compound & system & theory & remark & result \\
\hline
short-circuited TiN(111)/wz-AlN(0001)/TiN(111) heterostructure with each electrode terminated by its Ti plane & 8 cation planes thick, rock-salt TiN strained to fit the film, abrupt single-domain model, with 1/3 N removed for each outermost cation at its top interface, at the top electrode & LDA on r2SCAN+rVV10 geometries & the same calculation in r2SCAN+rVV10 missed its lab check; sensitive to spin; includes any change in the interface's bonding & switching-induced shift of the electron injection barrier (P away from minus toward the electrode) -0.64 eV \\
short-circuited ZrN(111)/wz-Ga$_{0.67}$Sc$_{0.33}$N(0001)/ZrN(111) heterostructure with each electrode terminated by its Zr plane & film thickness 8 cation layers, ordered zigzag chains of the minor cation, B1-ZrN constrained to the film's in-plane lattice, one domain & RPBE on r2SCAN+rVV10 geometries & the same calculation in r2SCAN+rVV10 missed its lab check; an interface reacted; carriers spilled into the film in r2SCAN+rVV10, so barriers and fields reflect a pinned band edge, not the interface; includes any change in the interface's bonding & switching-induced shift of the electron injection barrier (P away from minus toward the electrode) -1.23 eV \\
a shorted capacitor of wurtzite Al0.86Sc0.14N (0001) between V-ended VN(111) electrodes & 8 cation planes thick, ordered alloy with zigzag chains of the rarer cation, rock-salt VN strained to fit the film, abrupt single-domain model & r2SCAN+rVV10 & this method missed its lab check; includes any change in the interface's bonding & switching-induced shift of the electron injection barrier (P away from minus toward the electrode) -0.97 eV; λ$_{eff}$ -0.033 Å \\
shorted HfO$_{2}$-based FeCAP (Pca21 phase, (001) orientation) with NiSi$_{2}$(001) electrodes terminated by nickel & idealized single-domain stack with sharp interfaces, film of 8 cation planes, its in-plane lattice imposed on NiSi$_{2}$ (CaF2 prototype), polarization taken as the change from cubic fluorite & RPBE on r2SCAN+rVV10 geometries & the same calculation in r2SCAN+rVV10 missed its lab check; the electrode is strained by up to 6.7%; includes any change in the interface's bonding & switching-induced shift of the electron injection barrier (P away from minus toward the electrode) -0.51 eV \\
short-circuited Pt(111)/wurtzite AlN(0001)/Pt(111) capacitor & 8 cation planes thick, fcc Pt strained to fit the film, abrupt single-domain model, with 2/3 N added for each outermost cation at its top interface, at the bottom electrode & PBEsol with a finer k-mesh on r2SCAN+rVV10 geometries & the same calculation in r2SCAN+rVV10 missed its lab check; an electrode reconstructed; includes any change in the interface's bonding & switching-induced shift of the electron injection barrier (P away from minus toward the electrode) -0.03 eV \\
a shorted capacitor of polar (Pca21) Hf0.5Zr0.5O2 (111) between Ru(0001) electrodes & 6 cation planes thick, ordered alloy, hcp Ru strained to fit the film, abrupt single-domain model, polarization counted from cubic fluorite, with Sc in place of all the outermost cations and 1/2 O removed for each outermost cation at its top interface, at the bottom electrode & PBEsol with a finer k-mesh on r2SCAN+rVV10 geometries & the same calculation in r2SCAN+rVV10 missed its lab check; includes any change in the interface's bonding & switching-induced shift of the electron injection barrier (P away from minus toward the electrode) -0.16 eV \\
short-circuited W(110)/Hf$_{0.5}$Zr$_{0.5}$O$_{2}$(001)/W(110) capacitor with a polar Pca2_1 film & 8 cation planes thick, ordered alloy, bcc W strained to fit the film, abrupt single-domain model, polarization counted from cubic fluorite, with 1/6 O added for each outermost cation at its top interface, at the top electrode & LDA on r2SCAN+rVV10 geometries & the same calculation in r2SCAN+rVV10 missed its lab check; includes any change in the interface's bonding & switching-induced shift of the electron injection barrier (P away from minus toward the electrode) -0.42 eV \\
short-circuited ZrB$_{2}$(0001)/Pca2_1-HfO$_{2}$(001)/ZrB$_{2}$(0001) heterostructure with each electrode terminated by its B plane & 8 cation layers, mismatch taken up by straining the AlB$_{2}$-type ZrB$_{2}$, abrupt interfaces, no domain walls, P = 0 taken at cubic fluorite & LDA on r2SCAN+rVV10 geometries & the same calculation in r2SCAN+rVV10 missed its lab check; includes any change in the interface's bonding & switching-induced shift of the electron injection barrier (P away from minus toward the electrode) -1.06 eV \\
FE PbZr$_{0.5}$Ti$_{0.5}$O$_{3}$ (tetragonal, P4mm, (001) orientation) contacted on both sides by VN(001) electrodes shorted together & 17 cation planes thick, ending in PbO, ordered alloy, rock-salt VN strained to fit the film, abrupt single-domain model & PBEsol with a finer k-mesh on r2SCAN+rVV10 geometries & the same calculation in r2SCAN+rVV10 missed its lab check; carriers spilled into the film in r2SCAN+rVV10, so barriers and fields reflect a pinned band edge, not the interface; includes any change in the interface's bonding & switching-induced shift of the electron injection barrier (P away from minus toward the electrode) -0.52 eV \\
a shorted capacitor of tetragonal (P4mm) PbTiO3 (001) between Ru(0001) electrodes & 11 cation planes thick, ending in TiO2, hcp Ru strained to fit the film, abrupt single-domain model & PBEsol on r2SCAN+rVV10 geometries & the same calculation in r2SCAN+rVV10 missed its lab check; a band edge is near the Fermi level in r2SCAN+rVV10, so carriers may spill into the film; electrons in the film probably pin an interface's barrier; includes any change in the interface's bonding & switching-induced shift of the electron injection barrier (P away from minus toward the electrode) 0.13 eV \\
short-circuited Ni(111)/wurtzite Al$_{0.75}$Y$_{0.25}$N(0001)/Ni(111) capacitor & film: 8 cation layers, single domain, alloy ordering: zigzag minority-cation chains, electrodes: FCC Ni strained to film, interfaces: abrupt & r2SCAN+rVV10 & this method missed its lab check; includes any change in the interface's bonding & switching-induced shift of the electron injection barrier (P away from minus toward the electrode) -0.42 eV; λ$_{eff}$ -0.016 Å \\
FE PbZr$_{0.5}$Ti$_{0.5}$O$_{3}$ (tetragonal, P4mm, (001) orientation) contacted on both sides by TiN(001) electrodes shorted together & 16 cation planes thick, ending in (Zr,Ti)O2 below and PbO above, ordered alloy, rock-salt TiN strained to fit the film, abrupt single-domain model, at the bottom electrode & RPBE on r2SCAN+rVV10 geometries & the same calculation in r2SCAN+rVV10 missed its lab check; the electrode is strained by up to 5.5%; sensitive to spin; a band edge may be pinned at the Fermi level; carriers spilled into the film in r2SCAN+rVV10, so barriers and fields reflect a pinned band edge, not the interface; electrons in the film probably pin an interface's barrier; includes any change in the interface's bonding & switching-induced shift of the electron injection barrier (P away from minus toward the electrode) 0.55 eV \\
short-circuited W(110)/HfO$_{2}$(001)/W(110) capacitor with a polar Pca2_1 film & 8 cation planes thick, bcc W strained to fit the film, abrupt single-domain model, polarization counted from cubic fluorite, with 1/2 O removed and 1/2 N added for each outermost cation at its top interface, at the top electrode & LDA on r2SCAN+rVV10 geometries & the same calculation in r2SCAN+rVV10 missed its lab check; includes any change in the interface's bonding & switching-induced shift of the electron injection barrier (P away from minus toward the electrode) 0.33 eV \\
T-phase (P4mm) PbZr$_{0.5}$Ti$_{0.5}$O$_{3}$ (001) layer between two grounded V (001) contacts & 17 cation planes thick, ending in PbO, ordered alloy, bcc V strained to fit the film, single domain & PBEsol with a finer k-mesh on r2SCAN+rVV10 geometries & the same calculation in r2SCAN+rVV10 missed its lab check; the electrode is strained by up to 5.3%; an interface reacted; includes any change in the interface's bonding & switching-induced shift of the electron injection barrier (P away from minus toward the electrode) 0.32 eV \\
a shorted capacitor of tetragonal (P4mm) PbTiO3 (001) between Al(001) electrodes & 16 cation planes thick, ending in TiO2 below and PbO above, fcc Al strained to fit the film, abrupt single-domain model, at the top electrode & TASK on r2SCAN+rVV10 geometries & the same calculation in r2SCAN+rVV10 missed its lab check; carriers spilled into the film in r2SCAN+rVV10, so barriers and fields reflect a pinned band edge, not the interface; an electrode reconstructed; sensitive to the k-mesh; includes any change in the interface's bonding & switching-induced shift of the electron injection barrier (P away from minus toward the electrode) -0.06 eV \\
a shorted capacitor of wurtzite ZnO (0001) between Mo(110) electrodes & 8 cation planes thick, bcc Mo strained to fit the film, single domain & r2SCAN+rVV10 & this method missed its lab check; an interface reacted; carriers spilled into the film in r2SCAN+rVV10, so barriers and fields reflect a pinned band edge, not the interface; includes any change in the interface's bonding & switching-induced shift of the electron injection barrier (P away from minus toward the electrode) -0.11 eV; λ$_{eff}$ -0.006 Å \\